First-principles data

Crystal & Symmetry & System & Theory & Remark & Result \\
\hline
gaseous P(CF3)2 & - & name: bis(trifluoromethyl)phosphorus & ωB97M-V//ωB97X-D3(BJ) & not checked against measurements & ionization energy without geometry relaxation 10.57 eV; adiabatic ionization potential with rearrangement of the cation 8.44 eV; VEA 2.56 eV; adiabatic electron affinity 2.84 eV; anion VDE 3.06 eV \\
reaction Al(Me-amd)(C2H5)2* → Al(C2H5)2* + Me-amd* on Al-terminated RuAl(100) & - & Me-amd: N,N'-dimethylacetamidinate & optB88-vdW//rev-vdW-DF2 & this method puts whole depositions too far uphill & ΔE of reaction with adsorbates at infinite separation 0.12 eV \\
amorphous mixed oxide of indium, gallium and zinc in the atomic proportions 2:1:1 & - & O atom (bonded to 2 In and 1 Ga at 1.80 to 2.15 Å) (the lower in coupling of 2 such), defect-free, melt-quenched sample 3 & HSE06 on r2SCAN geometries & such values missed their lab check; a learned potential made the glass & oxygen-17 quadrupolar coupling C_Q 5.56 MHz \\
the gas-phase reaction TaF4(NEt2) → TaF4(NHEt) + C2H4 & - & - & r2SCAN-D4//PBE0-D3(BJ) & not checked against measurements & reaction enthalpy at 298 K 81.1 kJ/mol \\
strontium- and tin-codoped wurtzite GaN, with 8.33% and 8.33% of cation sites occupied, respectively & - & zero stress, single Ga₄₀Sr₄Sn₄N₄₈ SQS, homogeneous polarization switching via the nonpolar h-BN-like phase & HSE06 on r2SCAN+rVV10 geometries & - & calculated band-gap energy (at the transition state) 1.91 eV \\
(001)-oriented SrRuO₃/P4mm-BaTiO₃/SrRuO₃ heterostructure with SrO-terminated electrodes under short-circuit boundary conditions & - & 17 cation planes thick, ending in TiO2, cubic perovskite SrRuO3 strained to fit the film, abrupt single-domain model, planes counted from the interface that the polarization points away from & r2SCAN+rVV10 & not checked against measurements & DOS at the Fermi level in cation layer 1 0.041 per eV per cation; DOS at the Fermi level in cation layer 2 0.0016 per eV per cation; DOS at the Fermi level in cation layer 3 0.0015 per eV per cation; DOS at the Fermi level in cation layer 4 3.5e-05 per eV per cation; DOS at the Fermi level in cation layer 5 7.9e-05 per eV per cation; DOS at the Fermi level in cation layer 6 1.4e-06 per eV per cation \\
cleavage of surface-bound TiF into adsorbed Ti and F atoms on the Al-terminated (110) facet of γ-TiAl & - & - & harmonic transition-state theory on rev-vdW-DF2 & this method missed its lab check on barriers & log10 of the forward rate coefficient in s⁻¹ at 200 °C 1.3; log10 of the forward rate coefficient in s⁻¹ at 300 °C 3.2; log10 of the forward rate coefficient in s⁻¹ at 400 °C 4.5; 300 °C reverse rate constant per site at unit coverages, log10(k/s⁻¹) 10.5 \\
Si(100)-(2×1), with one OH and one H on each dimer, and every OH on the same side of the row & - & Hf atom (in Cl2Hf; bonded to 2 Cl, and to 2 O of the surface) of the adsorbed product of the step O-H* + O-HfCl3* → (O)2HfCl2* + HCl (earlier: HfCl4 binds at O-H and loses Cl as HCl), coverage 0.85 per nm² & r2SCAN ΔSCF on r2SCAN+rVV10 geometries & not checked against measurements; the product may have lower forms; less sure, as electrons probably drifted into a level that the hole pulls down; less sure for a transition metal in a compound & hafnium 4f7/2 core-electron binding energy shift (ΔCEBE) from Hf bonded to 4 Cl in gaseous HfCl₄ -2.75 eV; Hf 4f7/2 final-state shift (screening part only) vs. Hf bonded to 4 Cl in HfCl₄(g) -1.44 eV \\
reaction C₂F₆(g) → C₂F₅(g) + F(g) & - & parent molecule: hexafluoroethane & CCSD(T)//ωB97X-D3(BJ) & not checked against measurements & bond dissociation energy (BDE) at 0 K 5.37 eV \\
monoclinic (P21/c) Hf0.5Zr0.5O2 with Gd on 12.5% of the cation sites, Ti on 6.25% of the cation sites and compensating vacancies on 3.12% of the O sites & - & stress-free, one quasi-random Hf13Zr13Gd4Ti2O62 cell & r2SCAN+rVV10 & - & average dynamical charge of Gd, Born (transverse) 4.04 e; average dynamical charge of Hf, Born (transverse) 5.13 e; average dynamical charge of Zr, Born (transverse) 5.21 e; average dynamical charge of Ti, Born (transverse) 4.86 e; average dynamical charge of O, Born (transverse) -2.59 e \\
amorphous gallium zinc oxide with an atomic Ga:Zn ratio of 5:1 & - & Ga atom (neighbours O at 1.86, 1.87, 1.88 and 1.89 Å; nearest metal Ga at 3.00 Å; 2.06 Å from the defect) at an O vacancy (charge +1; the missing O was bonded to 3 Ga; nearest metals Ga at 1.7 Å, Ga at 1.9 Å, Ga at 2.1 Å, Ga at 2.8 Å and Zn at 3.1 Å) & LAK on r2SCAN geometries & not checked against measurements; a learned potential made the glass; the isotropic part lacks core polarization; this form is never the stable one in HSE06 & isotropic hyperfine coupling a_iso of gallium-69 36.4 MHz; ⁶⁹Ga hyperfine tensor principal component with the smallest absolute value 32.3 MHz; intermediate-magnitude principal component of the gallium-69 hyperfine interaction 32.8 MHz; largest-magnitude principal value of the ⁶⁹Ga hyperfine tensor 44.0 MHz \\
aqueous [Hf(NO3)(OH)3(H2O)3] & - & capped octahedral, singlet, ligand bound by 1 O; ligand, in any protonation state: nitrate & B3LYP-D4/C-PCM with 12 explicit outer waters & - & average Hf–O bond distance to the ligand 2.324 angstrom; ⟨r(Hf–O_OH)⟩ 2.059 angstrom; Hf–water bond distance (avg.) 2.289 angstrom; number of hydrogen bonds accepted from the solute by outer-shell water molecules 8; number of hydrogen bonds accepted from outer-sphere water molecules 8 \\
amorphous gallium zinc oxide (1:5 Ga:Zn) with one O replaced by Cl & - & E_F − E_CBM = 0, vs. ½Cl₂ and ½O₂ & HISS & a learned potential made the glass; not checked against measurements; some of its traps are shallow in r2SCAN, and may ionise in a larger cell & std. dev. of formation energy over sites, q = -1 0.63 eV \\
bare Cu(111) & - & reaction SiMe3(NMe2) → C5H14NSi* + H* (by C-H scission; SiMe3(NMe2) = (dimethylamino)trimethylsilane), 0.88 nm² cell & RPBE//r2SCAN+rVV10 & not checked against measurements & reaction energy with the products still adsorbed, referenced to the separated reactants 1.22 eV \\
FeSi-type RuSi & P213 & interstitial Mo & HSE06 + a hydrogenic model with r2SCAN's band mass & an unsure finite-size correction; a lower state may be missing; spin-orbit coupling matters here, and is left out; less sure for a partly filled d or f shell; a level near a band edge may be too shallow; this method missed its lab check & charge-state transition level (2+/1+) referenced to the VBM 0.71 eV; charge-state transition level (2+/1+) under the CBM 0.04 eV; charge-state transition level (1+/0) referenced to the VBM 0.74 eV; charge-state transition level (1+/0) under the CBM 0.01 eV \\
(0001)-oriented wurtzite AlN between shorted (110)-oriented molybdenum electrodes & - & film: 12 cation layers, single domain, electrodes: BCC Mo strained to film, interfaces: abrupt & PBEsol with a finer k-mesh on r2SCAN+rVV10 geometries & the same calculation in HSE06 missed its lab check & n-type SBH (polarization away from the interface) 1.92 eV; Φ_n (P pointing toward the interface) 2.47 eV; hole SBH at the interface on the tail side of the polarization vector 2.31 eV; hole injection barrier at the electrode to which the polarization points 1.76 eV \\
the gas-phase dissociation BI2⁻ → BI⁻ + I & - & - & ωB97M-V//ωB97X-D3(BJ) & not checked against measurements & energy change on dissociation at 0 K 3.40 eV \\
reaction Ir(acac)3(g) + 9/2 CH3OH(g) → Ir(s) + 6 CH3CHO(g) + 3/2 C2H4(g) + 9/2 HCHO(g) & - & acac: acetylacetonate & r2SCAN+rVV10//rev-vdW-DF2 & this method missed its lab check, putting depositions too far uphill & ΔE_el for the reaction 7.82 eV; reaction free energy ΔG(T = 200 °C, p_i = 1 bar for each gas) 1.45 eV; reaction free energy ΔG(T = 300 °C, p_i = 1 bar for each gas) 0.33 eV; reaction free energy ΔG(T = 400 °C, p_i = 1 bar for each gas) -0.78 eV \\
amorphous mixed oxide of indium, gallium and zinc in the atomic proportions 1:4:1 & - & O atom (neighbours Ga at 1.87 Å (which has 4 O), Zn at 1.92 Å (3 O), Ga at 2.08 Å (5 O), Zn at 2.36 Å (4 O); 3.15 Å from the defect) at an O vacancy holding one H (charge 0; as H on metal; the missing O was bonded to 2 Ga and 1 Zn; nearest metals Ga at 1.7 Å, Ga at 2.0 Å, Zn at 2.2 Å, Ga at 3.3 Å and Ga at 3.3 Å) & LAK on r2SCAN geometries & a learned potential made the glass; it may ionize in a larger cell; this form is never the stable one in HSE06 & s-orbital spin population in the atom's PAW sphere 0.008 electrons; p-projected spin density integrated over the atomic PAW sphere 0.046 electrons \\
Ca-doped m-HfO₂ (P21/c), 6.25 cat% Ca, with 3.12% compensating O vacancies & - & 0 GPa, Hf₃₀Ca₂O₆₂ quasirandom supercell, single configuration & DFT (LDA) & not checked against measurements & energy referenced to the polar Pca21 structure -31.8 meV per formula unit \\
isolated system of one neutral neon atom and one neutral iodine atom & - & lowest-energy electronic solution found, vs. two non-interacting atoms & scalar-relativistic Hartree-Fock & not checked against measurements & energy relative to the separated atoms at R = 1.1 Å 58.94 eV; energy relative to the separated atoms at R = 1.2 Å 38.39 eV; energy relative to the separated atoms at R = 1.3 Å 25.77 eV; energy relative to the separated atoms at R = 1.4 Å 17.83 eV; energy relative to the separated atoms at R = 1.5 Å 12.65 eV; energy relative to the separated atoms at R = 1.6 Å 9.126 eV \\
loss of one N atom from adsorbed CH₂N to the Mo(111) surface, leaving CH₂* and N* & - & - & r2SCAN+rVV10//rev-vdW-DF2 & the same calculation in rev-vdW-DF2 missed its lab check & energy barrier for the surface reaction from the adsorbed initial state 0.76 eV \\
Sn solute atom in the Σ7 (321)/[1̄11] symmetric tilt GB in face-centred cubic Au & - & solute concentration at the boundary of 1 atom/0.95 nm² & DFT-r2SCAN & only its sign was checked against measurements & ΔW_sep per solute atom (Rice-Wang), solute at the most stable site of either fracture surface, negative for embrittlement -0.63 eV; areal change in separation energy caused by the solute, for the most favorable site on either fracture surface -0.11 J m-2 \\
β-N₄Si₃ & - & Rh atom occupying a Si lattice site (RhSi), lowest-energy configuration for each charge state & DFT-r2SCAN & the supercell may bias an open shell's anisotropy; not checked against measurements & dE_f/dε for biaxial strain in the (001) plane, tension positive, q = 0 -160 meV/%; strain sensitivity of the defect formation energy under [100] uniaxial tensile stress, signed minimum over orientations (q = 0) -160 meV/%; dE_f/dε for uniaxial stress ∥ [100] (ε > 0 in tension, q = 0, max. over orientations) 11 meV/% \\